According to GW (G₀W₀@r2SCAN), Ag$_{4}$HgGe$_{2}$O$_{7}$ [Cc] has a calculated lowest direct band-gap energy E$_{dir}$ of 1.054 eV.
At the r2SCANh level, Mg$_{2}$Cd$_{5}$S$_{5}$Se$_{2}$ [Cm] shows a calculated lowest direct band-gap energy E$_{dir}$ of 2.275 eV and a median optical transition energy E$_{med}$ of 6.856 eV.
At the LDA level, CdPb$_{4}$S$_{5}$ (cadmium lead sulfide) [I4/mmm] shows a calculated lowest direct band-gap energy E$_{dir}$ of 0.483 eV.
According to evGW0@r2SCAN, HfAl$_{2}$F$_{8}$ (hafnium aluminum fluoride) [C2/m] (keeping the HfGa$_{2}$F$_{8}$ lattice) has a calculated lowest direct band-gap energy E$_{dir}$ of 6.777 eV.
According to HSE06, CdSiH$_{6}$ [R$\bar{3}$] (remark: doubtful) has a calculated lowest direct band-gap energy E$_{dir}$ of 0.621 eV.
At the DD-r2SCANH level, C$_{4}$H$_{9}$NO$_{2}$Se [P$\bar{1}$] (+0.5% uniaxial deformation along [010]) shows a calculated lowest direct band-gap energy E$_{dir}$ of 6.950 eV.
According to B3PW91, stannite Cu$_{2}$CdSnTe$_{4}$ (-1.2% isotropic strain within the (110) plane) has a calculated lowest direct band-gap energy E$_{dir}$ of 0.916 eV.
At the revPBE0 level, HgGe$_{2}$O$_{5}$ [P$\bar{1}$] shows a calculated lowest direct band-gap energy E$_{dir}$ of 3.745 eV.
At the TASK level, CaAgAuSiTe$_{3}$Se [P1] shows a calculated lowest direct band-gap energy E$_{dir}$ of 1.990 eV.
According to LDA, LiP$_{3}$O$_{8}$ [C2/m] has a calculated lowest direct band-gap energy E$_{dir}$ of 4.470 eV.
At the LDA level, ferroelectric LiNbO$_{3}$ [R3c] shows a calculated lowest direct band-gap energy E$_{dir}$ of 3.487 eV. Experimentally, LiNbO3 (R3c) has a smallest direct gap of 3.9 eV (single crystal, 298 K, direct transition).
According to MN12-SX, Sr$_{2}$CaMgCl$_{8}$ (strontium calcium magnesium chloride) [Cmmm] has a calculated lowest direct band-gap energy E$_{dir}$ of 5.814 eV.
According to HSE06, ordered SnHf$_{0.25}$Zr$_{0.75}$S$_{3}$ [Pm] has a calculated lowest direct band-gap energy E$_{dir}$ of 1.736 eV.
At the HSE06 level, chalcopyrite CdSnAs$_{2}$ (-1% uniaxial deformation along [100]) shows a calculated lowest direct band-gap energy E$_{dir}$ of 0.263 eV. Experiment gives unstrained CdSnAs2 (chalcopyrite, I-42d) a band gap of 0.26 eV (298 K).
At the HSE06 level, HfSiO4 [I41/amd] shows a calculated lowest direct band-gap energy E$_{dir}$ of 7.643 eV.
At the r2SCAN level, Cu$_{2}$AlBSe$_{4}$ [I$\bar{4}$] shows a calculated lowest direct band-gap energy E$_{dir}$ of 1.818 eV.
At the PBEsol+D3 level, ordered MgGe$_{0.5}$Sn$_{1.5}$O$_{3}$ [Cm] shows a calculated lowest direct band-gap energy E$_{dir}$ of 1.787 eV.
According to B3LYP, SrGe$_{2}$I$_{6}$ [C2/m] has a calculated lowest direct band-gap energy E$_{dir}$ of 3.522 eV.
At the rev-vdW-DF2 level, SiSe2 [P21/c] shows a calculated lowest direct band-gap energy E$_{dir}$ of 2.133 eV.
At the r2SCAN0 level, YAgSeTe [R$\bar{3}$m] (keeping the LaAgSeTe lattice) shows a calculated lowest direct band-gap energy E$_{dir}$ of 3.373 eV.
According to HSE06, Ge4SnSTe4 [R-3m] (at 0.5 GPa) has a calculated lowest direct band-gap energy E$_{dir}$ of 0.171 eV.
At the evGW0@r2SCAN level, In2Ga5P6Sb [R3m] shows a calculated lowest direct band-gap energy E$_{dir}$ of 0.973 eV.
According to LAK, Sc$_{2}$BiSbO$_{6}$ [R3] has a calculated lowest direct band-gap energy E$_{dir}$ of 3.698 eV.
At the vdW-DF2 level, CoTeBr [P2$_{1}$/m] (keeping the CoTeI lattice) shows a calculated lowest direct band-gap energy E$_{dir}$ of 0.501 eV.
According to evGW0@r2SCAN, Cs$_{2}$AuAs (cesium gold arsenide) [Cmcm] has a calculated lowest direct band-gap energy E$_{dir}$ of 1.805 eV.
At the HSE03 level, In2GaAlAs4 [R3m] shows a calculated lowest direct band-gap energy E$_{dir}$ of 0.610 eV.
According to HSE06@PBE, Ba$_{2}$SrHf$_{3}$O$_{9}$ (barium strontium hafnium oxide) [P4/mmm] (at p = 4.5 GPa) has a calculated lowest direct band-gap energy E$_{dir}$ of 5.667 eV.
According to WC, kesterite Cu$_{2}$ZnSnS$_{4}$ (at p = 4 GPa) has a calculated lowest direct band-gap energy E$_{dir}$ of 0.560 eV.
At the HSE06+D3(BJ) level, C$_{14}$H$_{16}$Cl$_{2}$N$_{2}$O$_{6}$ [P$\bar{1}$] shows a calculated lowest direct band-gap energy E$_{dir}$ of 2.491 eV.
According to HSE06, NaMgAsO4 [I-4] has a calculated lowest direct band-gap energy E$_{dir}$ of 5.968 eV.
At the r2SCAN level, monoclinic InNbO$_{4}$ (-2% isotropic strain within the (001) plane) shows a calculated lowest direct band-gap energy E$_{dir}$ of 3.955 eV.
According to GW (G₀W₀@r2SCAN), Hf2TeOH2Br2 [Pm] has a calculated lowest direct band-gap energy E$_{dir}$ of 2.466 eV and a median optical transition energy E$_{med}$ of 6.764 eV.